Calculated properties

crystal & symmetry & system & method & remark & result \\
\hline
a-InGaO (In:Ga = 2:1) & - & O atom (bonded to 2 In and 1 Ga; 3.08 Å from the defect) at an O vacancy (charge 0; the missing O was bonded to 1 In and 2 Ga; nearest metals In at 1.5 Å, Ga at 1.9 Å, In at 3.2 Å, Ga at 3.2 Å and Ga at 3.4 Å) & r2SCAN meta-GGA & such values missed their lab check; a learned potential made the glass; includes a lasting rearrangement of the glass & oxygen-17 quadrupolar coupling C_Q 4.62 MHz; EFG asymmetry parameter η 0.63 \\
4H-SiC & - & As–Be defect pair (AsSi–BeSi), 4H polytype, charge 0, spin 1/2, on the hexagonal site of Si and the quasi-cubic site of Si, about C1 symmetry, nucleus: Si with 4 C at 1.86 to 1.90 Å, 1.86 Å from the atom with the most spin, the highest in isotropic coupling's size of 3 such & HSE06 hybrid DFT & the isotropic part lacks core polarization & isotropic HFCC of ²⁹Si 28.8 MHz; b(²⁹Si) (A∥ = a + 2b) -1.02 MHz \\
rearranged form of fluorinated α-Al2O3(1-102), with terminal F and bridging F, after adsorbing 4.9 HF per nm² & - & 1.22 nm² slab cell & r2SCAN+rVV10 & a rebuilt layer, which a real surface needn't reach & avg. Bader partial charge prior to modification, surface O binding 1 added H -1.71 e; q_O from Bader analysis, averaged over surface O with 1 bonded added H, after modification -1.48 e; average initial length of the O–Al back bonds left unbroken by the modification, for surface O atoms that bond to 1 added H 1.767 Å; mean bond distance from surface O carrying 1 added H to its back-bonded Al neighbours, intact bonds, after modification 1.923 Å \\
unsupported (101) nanosheet comprising 6 cationic layers of t-Hf$_{0.5}$Zr$_{0.5}$O$_{2}$ (P42/nmc) & - & indexed on a 3.6 × 3.6 × 5.2 Å cell, Hf and Zr in alternate planes, with 2 H2O taken up on each face, doped with 1 La for Hf and 1 interstitial H per 45 Å² cell, dopants in the second cation layer at the face with the higher vacuum level before doping & r2SCAN+rVV10 & not checked against measurements & mean effective co-ordination number of lanthanum 7.7; ⟨d$_{bond}$⟩ of La 2.441 Å; mean La Bader charge 2.17 e; shortest La–H distance 3.36 Å; mean change of the bond vectors well away from the dopants 0.02 Å \\
polar o-Hf$_{0.5}$Zr$_{0.5}$O$_{2}$ with 3.12% of the cations replaced by Sr and 1.56% of the O sites left vacant as compensation & - & (111) film, +1% biaxial strain, one Zr$_{16}$Hf$_{15}$SrO$_{63}$ SQS, lowest-barrier unconstrained switching path found, 32 f.u. & r2SCAN+rVV10 & - & volume per cation site (TS) 33.81 Å^3; calculated VBM–CBM gap (at the transition state) 4.45 eV \\
gas-phase ligand exchange Al(CH3CH(CH3)O)(CH3)2 + GeH4 → AlH(CH3)2 + GeH3OCH(CH3)2 & - & - & transition-state theory with Eckart tunneling on r2SCAN-D4//ωB97X-D3(BJ) & not checked against measurements; in ωB97M-V at 300 °C it's limited by the products' separation, so only an upper bound & log10 of the high-pressure-limit rate constant (cm³ molecule⁻¹ s⁻¹) at 100 °C -25.9; log10 of the high-pressure-limit rate constant (cm³ molecule⁻¹ s⁻¹) at 200 °C -22.1; log10 of the high-pressure-limit rate constant (cm³ molecule⁻¹ s⁻¹) at 300 °C -19.6; log10 of the high-pressure-limit rate constant (cm³ molecule⁻¹ s⁻¹) at 400 °C -18.1 \\
gaseous Si(CF3)F2 & - & name: difluoro(trifluoromethyl)silicon & G0W0@ωB97X-D3(BJ)//ωB97X-D3(BJ) & not checked against measurements & ionisation energy of occupied level 7, counted from the highest, degenerate levels grouped 17.0 eV; ionisation energy of occupied level 8, counted from the highest, degenerate levels grouped 17.3 eV; ionisation energy of occupied level 9, counted from the highest, degenerate levels grouped 17.7 eV; ionisation energy of occupied level 10, counted from the highest, degenerate levels grouped 18.4 eV; ionisation energy of occupied level 11, counted from the highest, degenerate levels grouped 19.5 eV; ionisation energy of occupied level 12, counted from the highest, degenerate levels grouped 20.5 eV \\
a Si vacancy near the interface of Al2O3 on Si(001) & - & 4.6 Å into the Si from interface 1, the upper (001) face of Si against Al2O3, at a site bonded to 4 Si & TASK & one site in one model; one charge is only metastable; a nearby site is lower; a lower state of another sort isn't counted; not converged with the cell's size; the same calculation in HSE06 missed its lab check & ε(+2/+1) − E$_{VBM}$, Si -0.43 eV \\
zircon-type HfSiO$_{4}$ & - & Si–H defect pair (Si$_{Hf}$–H$_{i}$), charge +2, spin 1/2, about C1 symmetry, nucleus: Hf with 8 O at 2.05 to 2.56 Å, 2.15 Å from the atom with the most spin & HSE06 hybrid DFT & the isotropic part lacks core polarization & ¹⁷⁷Hf principal hyperfine coupling constant (smallest in magnitude) -15.1 MHz; ¹⁷⁷Hf principal hyperfine coupling constant (middle by magnitude) -16.4 MHz; ¹⁷⁷Hf A-tensor eigenvalue of largest magnitude -17.3 MHz \\
a-InZnO (In:Zn = 5:1) & - & Zn atom (bonded to 4 O; 3.80 Å from the defect) at an O vacancy (charge +2; the missing O was bonded to 3 In; nearest metals In at 2.3 Å, In at 2.5 Å, In at 3.2 Å, In at 3.6 Å and In at 3.7 Å) & HSE06 on r2SCAN geometries & such values missed their lab check; a learned potential made the glass; includes a lasting rearrangement of the glass & ⁶⁷Zn quadrupole coupling C_Q (eQV_zz/h) -26.8 MHz \\
magnesium adatom on tantalum (100) & - & - & transition-state theory on PBEsol with r2SCAN+rVV10's prefactor & the same calculation in r2SCAN+rVV10 missed its lab check on barriers & single-path hopping rate in the most favorable direction at 25 °C 65000 s⁻¹; single-path hopping rate in the most favorable direction at 100 °C 2.6e+06 s⁻¹; single-path hopping rate in the most favorable direction at 250 °C 1.8e+08 s⁻¹; single-path hopping rate in the most favorable direction at 400 °C 1.9e+09 s⁻¹ \\
In-Ga-Zn oxide (amorphous, 2:3:1 metal atomic ratio) & - & O atom (neighbours Ga at 1.83 Å (which has 4 O), Ga at 1.88 Å (4 O), In at 2.12 Å (5 O)), pristine structure from quench run 7 & HSE06 ΔSCF on r2SCAN geometries & not checked against measurements; a learned potential made the glass & core-electron binding energy shift ΔCEBE of O 1s from the O mean in the defect-free film 0.31 eV \\
monoclinic HfO2 & P21/c & interstitial W, net spin 1 μB at charge +3 and 0 μB at charge +2 & r2SCAN meta-GGA & such values missed their lab check & E$_{rel}$ (q = +3, from the q = +2 geometry) 0.83 eV; Huang-Rhys parameter for charge state +3, from the relaxed geometry of charge state +2 24; effective phonon energy at charge +3, +3/+2 configuration coordinate 27 meV; E$_{rel}$ (q = +2, from the q = +3 geometry) 0.79 eV; Huang-Rhys parameter for charge state +2, from the relaxed geometry of charge state +3 23; effective phonon energy at charge +2, +3/+2 configuration coordinate 26 meV \\
Ga7AlAs8 & F-43m & interstitial Na, an ordered alloy & DD-RSH-CAM & a lower state may be missing; this method missed its lab check & highest stable charge q 1 e; lower limit of the stable charge states 0.00 e \\
AlOs & Pm-3m, no. 221 & Zn impurity, chemical-potential range limited by precipitation of the pure elements or by vacancies forming spontaneously, without other compounds as competing phases & RPBE on r2SCAN geometries & the same calculation in r2SCAN missed its lab check; this route is in doubt & equilibrium activation energy for diffusion by the Os vacancy mechanism, relative to its most stable site (Os-rich limit) 3.88 eV; activation energy for Al-vacancy-mediated diffusion at equilibrium under Os-rich conditions, referenced to the most stable site 6.06 eV; activation energy for Os-vacancy-mediated diffusion at equilibrium under Al-rich conditions, referenced to the most stable site 3.15 eV; equilibrium activation energy for diffusion by the Al vacancy mechanism, relative to its most stable site (Al-rich limit) 8.23 eV \\
In-Ga-Zn oxide (amorphous, 1:3:6 metal atomic ratio) & - & O atom (bonded to 1 Ga and 3 Zn; 3.64 Å from the defect) at interstitial H (charge +1; as a hydroxyl; nearest metals Zn at 2.4 Å, Zn at 2.4 Å, Zn at 2.5 Å, Ga at 2.6 Å and Zn at 2.6 Å) & LAK on r2SCAN geometries & such values missed their lab check; a learned potential made the glass & oxygen-17 quadrupolar coupling C_Q -2.53 MHz \\
free-standing ZrO$_{2}$ slab (parent phase: polar orthorhombic Pca21, orientation: (100), cation layers: 6) & - & 1 Ba_Zr (2nd cation layer) + 1 V_O per 1×2 cell, cell area 51 Å², clean slab, polar axis ∥ [001] & r2SCAN+rVV10 & not checked against measurements; includes a lasting rearrangement of the host & E$_{sol}$(Ba) per Ba, rocksalt BaO absorbed, monoclinic ZrO$_{2}$ expelled 0.901 eV per Ba; change in E$_{vac}$(dopant side) − E$_{vac}$(far side) due to doping 0.00 eV \\
reaction Mo(CH2CHCH2)Cp(CO)2* → Mo(cyclo[CCHCHCHCH])(CH2CHCH2)(CO)2* + H* on Mo(321) precovered with 10.8 H per nm² & - & slab cell with a surface area of 1.67 nm² & harmonic transition-state theory on rev-vdW-DF2 & this method missed its lab check on clean surfaces' barriers; the barrier may be too high, as the path starts above the reactants' lowest state; the barrier may be too low, as DFT didn't follow the whole path; may be too fast, as any rise to the separated fragments isn't counted & common logarithm of the reaction probability per surface collision from the gas phase at 300 °C, layer blocking not included 0.0 \\
bixbyite In$_{2}$O$_{3}$ & - & Zr–vacancy defect pair (ZrIn–VIn), charge -1, spin 1/2, on the In site with 6 O at a mean 2.18 Å and the In site with 6 O at a mean 2.19 Å, about C1 symmetry, nucleus: O with 3 In at 2.16 to 2.30 Å, with the most spin & HSE06 hybrid DFT & this charge is never the stable one & oxygen-17 hyperfine interaction tensor eigenvalue closest to zero 84.1 MHz; intermediate-magnitude principal value of the ¹⁷O hyperfine tensor 84.7 MHz; ¹⁷O principal hyperfine coupling constant (largest in magnitude) -302 MHz; core-polarization contribution to the ¹⁷O isotropic hyperfine coupling constant 111 MHz \\
NF3 adsorbed on GaN(0001), with OH on three in four of the top Ga atoms and H2O on the rest & - & coverage 0.95 per nm², intact & r2SCAN+rVV10 & not checked against measurements; the slab has an unscreened polarization field; the surface is metastable, as it has a lower form; at best metastable, as a reacted form is lower in r2SCAN+rVV10 & adsorption energy E$_{ads}$ (negative = exothermic) -0.23 eV \\
amorphous In-Ga-Zn oxide (In:Ga:Zn = 1:4:1) & - & Zn atom (bonded to 4 O at 1.92 to 2.04 Å), defect-free, quenched sample 6 & LAK on r2SCAN geometries & such values missed their lab check; a learned potential made the glass & ⁶⁷Zn quadrupole coupling C_Q (eQV_zz/h) -22.0 MHz \\
I-substituted 2H-MoSe$_{2}$ (P63/mmc, 6.25% of the Se sublattice, 2.0×10²¹ dopants/cm³) & - & ordered uncharged dopants in a bulk layered crystal, r2SCAN+rVV10-optimized lattice of the undoped material, spin-orbit effects ignored & r2SCAN on r2SCAN+rVV10 geometries & the same calculation in HSE06 missed its lab check & calculated doping-induced band gap change between the host-like band edges -0.179 eV \\
a-GaZnO (Ga:Zn = 1:5) & - & Ga atom (bonded to 5 O; to 4 O without the defect; 3.47 Å from the defect) at an O vacancy holding two H (charge +2; as one H on metal and a hydroxyl; the missing O was bonded to 1 Ga and 3 Zn; nearest metals Ga at 1.8 Å, Zn at 1.9 Å, Zn at 2.5 Å, Ga at 3.2 Å and Zn at 3.2 Å) & r2SCAN meta-GGA & such values missed their lab check; a learned potential made the glass & C_Q(⁷¹Ga) 9.2 MHz; EFG asymmetry parameter η 0.47 \\
amorphous ZrSiO$_{4}$ with one added Mo atom & - & charge state +2, E$_{F}$ at midgap, averaged over the lowest-energy site of each cell & DD-PBE0 on r2SCAN geometries & not checked against measurements; a learned potential made the glass & formation energy with μ_Mo set to the energy of an isolated Mo atom -4.56 eV \\
the reaction Co(acac)3(g) + 1/2 Si2H6(g) → CoSi(s) + 9/2 C2H4(g) + 6 CO(g) + 3 H2(g) & - & acac: acetylacetonate & ωB97M-V with measured sublimation enthalpies and rev-vdW-DF2's formation energy of the solid & this method missed its lab check & reaction enthalpy at 298 K 6.21 eV \\
cubic Sc$_{2}$O$_{3}$ & - & interstitial Sn atom (Sn$_{i}$), at the global minimum of its migration energy profile & DFT (PBEsol) & a rival form or path lies close; not checked against measurements & V$_{rel}$ (q = +4, E$_{F}$ = VBM) 16.6 Å^3; relaxation volume (charge state +4, electron reservoir at the CBM) 20.5 Å^3 \\
Ga dangling bond with three N back-bonds and added OH near the SiO$_{2}$ interface on the polar faces of GaN & - & Ga-face GaN(0001)/SiO$_{2}$, interface no. 1, 0.6 Å on the GaN side & TASK & one site in one model; one charge is only metastable; a lower structure may be missing; the passivant also bonds to other atoms; its depth differs with its charge; the same calculation in HSE06 missed its lab check & defect transition level (+2/+1) above E$_{V}$ of GaN -0.94 eV; defect transition level (+2/0) above E$_{V}$ of GaN -0.78 eV \\
monoclinic ZrO2 & P21/c & Ga on Zr's site next to Sc on Zr's site, charge -1, spin 1/2, about C1 symmetry, nucleus: O with 1 Ga at 1.92 Å and 2 Zr at 2.03 to 2.15 Å, 2.73 Å from the atom with the most spin & r2SCAN on HSE06 geometries & this charge is never the stable one & ¹⁷O nuclear quadrupole coupling e²Qq/h -2.04 MHz; integrated spin magnetization in the atom's Voronoi volume 0.029 electrons \\
Si(111) surface with all other surface sites capped by H & - & reaction Si3H8(g) → Si2H5* + SiH3* (dissociative adsorption) at two neighbouring top atoms (bare Si and bare Si), in-plane supercell area 1.15 nm² & HSE06-D3(BJ)//r2SCAN+rVV10 & not checked against measurements & reactant adsorption energy (negative if bound) -0.64 eV; reaction energy from separated reactants to product -3.15 eV \\
amorphous SiO$_{2}$ with one added W atom & - & charge state +3, E$_{F}$ at midgap, averaged over the lowest-energy site of each cell & DD-PBE0 on r2SCAN geometries & not checked against measurements; a learned potential made the glass & formation energy with μ_W set to the energy of an isolated W atom -0.11 eV \\
low-cristobalite SiO$_{2}$ (101) facet terminated by single silanols at 4.9/nm² & - & surface O atom (bonded to Si, and to Al of the adsorbate; 0.3 Å below the adsorbate-free surface's top heavy atom) beside the adsorbed product of the step O-AlMe2* + N2H4 → O-AlMe(NHNH2)* + CH4 (earlier: AlMe3 monomer binds at O-H and loses Me as CH4), coverage 0.61 × 10¹⁴ cm⁻² & r2SCAN+rVV10 & the product may have lower forms & bond distance R(O–Si) 1.59 Å; surface–adsorbate O–Al bond length 1.73 Å \\
Ag at the coincidence interface of Mo(110) with Si-terminated 3C-SiC(111) & - & most stable site, one solute atom per 0.84 nm², matched at 6:5 surface cells, rotated by 19.5°, SiC strained by 2.3% and 0.2% & r2SCAN meta-GGA & an idealized interface, with no sites tried inside the SiC & closest Ag-Mo separation at the solute atom 2.55 Å; closest Ag-Si separation at the solute atom 2.60 Å; closest Ag-C separation at the solute atom 2.63 Å; Bader charge of the Ag solute -0.30 e; Hirshfeld magnetic moment of the Ag solute 0.00 Bohr magnetons; Voronoi volume of the Ag solute 17.7 Å^3 \\